First-principles data

Formula & Space group & Method & Formation enthalpy [eV per atom] \\
\hline
tetragonal CrPt6Al & P4/mmm & GGA-PBEsol & -0.46 \\